First-principles data

With TPSS, we obtain for Be2Si2PAs3 (C2) a strong optical absorption onset E_onset at 10 μm⁻¹ of 2.854 eV, a reflectivity R(λ = 589 nm) of 33.22 %, an index of refraction n for 589 nm light of 3.721, a k at 589 nm of 0.018, an index of refraction n for 193 nm light of 1.520 and a k at 193 nm of 2.852. With HSE06, we obtain for ordered In0.5Ga0.5N (P-3m1, trigonal) a strong optical absorption onset E_onset at 10 μm⁻¹ of 3.797 eV, a reflectivity R(λ = 589 nm) of 23.21 %, an index of refraction n for 589 nm light of 2.859, a k at 589 nm of 0.015, an index of refraction n for 193 nm light of 3.331 and a k at 193 nm of 1.981. Calculations on the strontium calcium magnesium selenide SrCa4MgSe6 (C2/m, monoclinic) with HSE06 yield a strong optical absorption onset E_onset at 10 μm⁻¹ of 4.159 eV, a reflectivity R(λ = 589 nm) of 16.13 %, an index of refraction n for 589 nm light of 2.342, a k at 589 nm of 0.000, an index of refraction n for 193 nm light of 2.591 and a k at 193 nm of 1.632. With PBEsol, we obtain for CdRb2GeSe4 (I-4, tetragonal) a strong optical absorption onset E_onset at 10 μm⁻¹ of 2.257 eV, a reflectivity R(λ = 589 nm) of 26.76 %, an index of refraction n for 589 nm light of 3.135, a k at 589 nm of 0.160, an index of refraction n for 193 nm light of 1.770 and a k at 193 nm of 1.755. With LAK, we obtain for the rubidium gold tin silicide Rb2Au6SnSi (R3m, rhombohedral) a strong optical absorption onset E_onset at 10 μm⁻¹ of 0.923 eV, a reflectivity R(λ = 589 nm) of 41.80 %, an index of refraction n for 589 nm light of 2.880, a k at 589 nm of 2.177, an index of refraction n for 193 nm light of 1.178 and a k at 193 nm of 1.393. With DD-PBE0, we obtain for BiYC3N6 (Cm, monoclinic) a strong optical absorption onset E_onset at 10 μm⁻¹ of 3.610 eV, a reflectivity R(λ = 589 nm) of 17.25 %, an index of refraction n for 589 nm light of 2.420, a k at 589 nm of 0.000, an index of refraction n for 193 nm light of 1.900 and a k at 193 nm of 1.378. Calculations on Ni2In-type CaH2 (started as Cmcm) with HSE06 yield a strong optical absorption onset E_onset at 10 μm⁻¹ of 3.610 eV, a reflectivity R(λ = 589 nm) of 13.70 %, an index of refraction n for 589 nm light of 2.176, a k at 589 nm of 0.000, an index of refraction n for 193 nm light of 2.406 and a k at 193 nm of 1.956. With HSE06, we obtain for Sb2S3 (R-3c, rhombohedral) (at 1.5 GPa) a strong optical absorption onset E_onset at 10 μm⁻¹ of 2.384 eV, a reflectivity R(λ = 589 nm) of 32.72 %, an index of refraction n for 589 nm light of 3.673, a k at 589 nm of 0.037, an index of refraction n for 193 nm light of 1.785 and a k at 193 nm of 2.277. In experiments on Sb2S3 (amorphous) at ambient pressure, the refractive index is 2.943 (at 800 nm, ellipsometry). With HSE06+D3, we obtain for the yttrium chloride YCl3 (Pmmn, orthorhombic) a strong optical absorption onset E_onset at 10 μm⁻¹ of 5.678 eV, a reflectivity R(λ = 589 nm) of 7.706 %, an index of refraction n for 589 nm light of 1.769, a k at 589 nm of 0.000, an index of refraction n for 193 nm light of 2.136 and a k at 193 nm of 0.147. Calculations on SnZn4GeO8 (C2/m, monoclinic) with PBEsol yield a strong optical absorption onset E_onset at 10 μm⁻¹ of 3.311 eV, a reflectivity R(λ = 589 nm) of 15.99 %, an index of refraction n for 589 nm light of 2.326, a k at 589 nm of 0.112, an index of refraction n for 193 nm light of 2.333 and a k at 193 nm of 0.719. With r2SCAN+D3(BJ), we obtain for SO3 (P21/c) (+1% biaxial strain in the (001) plane) a strong optical absorption onset E_onset at 10 μm⁻¹ of 7.114 eV, a reflectivity R(λ = 589 nm) of 6.573 %, an index of refraction n for 589 nm light of 1.690, a k at 589 nm of 0.000, an index of refraction n for 193 nm light of 2.011 and a k at 193 nm of 0.002. Calculations on PbGaF5 (C2/c) with r2SCAN yield a strong optical absorption onset E_onset at 10 μm⁻¹ of 5.769 eV, a reflectivity R(λ = 589 nm) of 5.353 %, an index of refraction n for 589 nm light of 1.602, a k at 589 nm of 0.000, an index of refraction n for 193 nm light of 1.686 and a k at 193 nm of 0.774. Calculations on the gold bismuth scandium selenide Au2BiScSe4 (Amm2, orthorhombic) with HSE06 yield a strong optical absorption onset E_onset at 10 μm⁻¹ of 1.674 eV, a reflectivity R(λ = 589 nm) of 40.19 %, an index of refraction n for 589 nm light of 4.252, a k at 589 nm of 0.923, an index of refraction n for 193 nm light of 1.642 and a k at 193 nm of 1.804. With PBEsol, we obtain for ZnMn3SeTe3 (P3m1, trigonal) (on the lattice of Cd3ZnSeTe3) a strong optical absorption onset E_onset at 10 μm⁻¹ of 2.236 eV, a reflectivity R(λ = 589 nm) of 30.03 %, an index of refraction n for 589 nm light of 3.386, a k at 589 nm of 0.344, an index of refraction n for 193 nm light of 1.559 and a k at 193 nm of 2.006. Calculations on the gallium niobium fluoride GaNbF8 (Amm2, orthorhombic) (on the lattice of InNbF8) with DD-RSH-CAM yield a strong optical absorption onset E_onset at 10 μm⁻¹ of 9.893 eV, a reflectivity R(λ = 589 nm) of 3.646 %, an index of refraction n for 589 nm light of 1.472, a k at 589 nm of 0.000, an index of refraction n for 193 nm light of 1.543 and a k at 193 nm of 0.000. Calculations on YbLaH2O4 (Pm, monoclinic) (-2.4% biaxial strain in the (100) plane, other dimensions held) with HSE06 yield a strong optical absorption onset E_onset at 10 μm⁻¹ of 6.650 eV, a reflectivity R(λ = 589 nm) of 8.771 %, an index of refraction n for 589 nm light of 1.842, a k at 589 nm of 0.000, an index of refraction n for 193 nm light of 2.251 and a k at 193 nm of 0.074.